DFT results

## Mo(NH2)Cl3 adsorbed on Mo/N-terminated β-Mo2N(001)
RPBE//rev-vdW-DF2 results
remark: the same calculation in rev-vdW-DF2 missed its lab check
formation energy (against Mo(s), HCl(g), NH3(g) and H2(g)): -4.02 eV

## CH3NHCH2 adsorbed on Ni(111)
r2SCAN+rVV10//rev-vdW-DF2 results
remark: the same calculation in rev-vdW-DF2 missed its lab check
formation energy (against CH4(g), NH3(g) and H2(g)): 1.40 eV

## Ta((CH3)3CNH2)(NH2) adsorbed on N-terminated ε-TaN(10-11)
optB88-vdW//rev-vdW-DF2 results
remark: the same calculation in rev-vdW-DF2 missed its lab check
formation energy (against Ta(s), CH4(g), NH3(g) and H2(g)): 0.17 eV

## SiCl2N(CH3)2 adsorbed on Ni-terminated δ-Ni2Si(100) (axes b < a < c)
r2SCAN+rVV10//rev-vdW-DF2 results
remark: the same calculation in rev-vdW-DF2 missed its lab check
formation energy (against CH4(g), NH3(g), SiH4(g), HCl(g) and H2(g)): -2.32 eV